According to optB88-vdW//rev-vdW-DF2, the reaction N(CH3)3* → CH3N(CH2)CH3* + H* on Al/Cu-terminated θ-CuAl2(101) (remark: the same calculation in rev-vdW-DF2 missed its lab check) has an activation energy (E$_a$) relative to the adsorbed reactant state of 1.65 eV and a transition-state level on the energy profile, with the gas-phase reactant as zero of 0.55 eV.